SiF3I adsorption on Ni-terminated δ-Ni2Si(100), axes ordered b < a < c was studied in optB88-vdW//rev-vdW-DF2 (remark: the same calculation in rev-vdW-DF2 missed its lab check), where its adsorption energy (negative if bound) equals -0.85 eV and its formation energy (against HF(g), SiH4(g), HI(g) and H2(g)) equals -5.44 eV.

Within RPBE//rev-vdW-DF2, Si-terminated NiSi2(111) slab with adsorbed cyclo[CH(SiH3)CHCHCHCH] (remark: the same calculation in rev-vdW-DF2 missed its lab check) is found to have an adsorption energy (negative if bound) of -0.21 eV and a formation energy (against SiH4(g), CH4(g) and H2(g)) of 6.46 eV.

Within r2SCAN+rVV10, MeNHNH2 adsorbed on hydroxylated α-Al2O3(0001), with 15.3 bridging OH per nm² (adsorbed as the whole molecule, 0.73 per square nanometre) (remark: not checked against measurements) is found to have an adsorption energy (negative if bound) of -0.75 eV.

Nb(NMe2)5 adsorbed on bare Cu(111) (coverage 0.67 per nm², intact) was studied in r2SCAN+rVV10 (remark: this method missed its lab check), where its adsorption energy (negative if bound) equals -1.24 eV.

HfCp(NMe2)3 adsorbed on α-cristobalite SiO2(101) with 4.9 single silanols per nm² (adsorbed as the whole molecule, 0.61 per square nanometre) was studied in r2SCAN+rVV10 (remark: this method missed its lab check), where its adsorption energy (negative if bound) equals -1.15 eV.

Within optB88-vdW//rev-vdW-DF2, atomic Cl adsorbed on Ni/Si-terminated NiSi(111) precovered with 3.5 Cl per nm² (1.16 nm² cell) (remark: the same calculation in rev-vdW-DF2 missed its lab check on clean surfaces) is found to have an adsorption energy (negative if bound) of -3.31 eV and a change in adsorption energy from the clean surface (positive if weaker) of 0.51 eV.

Within rev-vdW-DF2, SiMe3F adsorbed on bare Ru(0001) (adsorbed as the whole molecule, 0.99 per square nanometre) (remark: the same calculation in r2SCAN+rVV10 missed its lab check; at best metastable, as a reacted form is lower in r2SCAN+rVV10) is found to have an adsorption energy (negative if bound) of -0.47 eV.

Within HSE06-D3//r2SCAN+rVV10, adsorbed CO on hydroxylated hexagonal-phase La2O3(0001) with a hydroxyl density of 10.0 OH nm⁻² (adsorbed as the whole molecule, 0.83 per square nanometre) (remark: not checked against measurements; one of several forms of this termination; the surface is metastable, as it has a lower form) is found to have an adsorption energy (negative if bound) of -0.30 eV.

Within r2SCAN+rVV10//rev-vdW-DF2, CH3OH adsorbed on Si-terminated C54-TiSi2(111) (remark: the same calculation in rev-vdW-DF2 missed its lab check) is found to have an adsorption energy (negative if bound) of -0.56 eV and a formation energy (against CH4(g), H2O(g) and H2(g)) of 0.72 eV.

Within rev-vdW-DF2, adsorbed SiCl2F2 on Si-terminated CoSi2(111) (remark: this method missed its lab check) is found to have an adsorption energy (negative if bound) of -0.32 eV and a formation energy (against HF(g), SiH4(g), HCl(g) and H2(g)) of -4.45 eV.

B2H6/hydroxylated anatase TiO2(001), terminal OH density 4.7 nm⁻² (adsorbed as the whole molecule, 0.78 per square nanometre) was studied in rev-vdW-DF2//r2SCAN+rVV10 (remark: not checked against measurements; the real surface's reconstruction is left out), where its adsorption energy (negative if bound) equals -0.28 eV.

SiMe3(NMe2) adsorbed on fluorinated monoclinic HfO2(-111), with 18.3 F per nm² (adsorbed as the whole molecule, 0.76 per square nanometre) was studied in RPA+rSE@PBEsol//r2SCAN+rVV10 (remark: not checked against measurements; the surface is metastable, as it has a lower form; a bond of the surface opens), where its adsorption energy (negative if bound) equals -1.04 eV.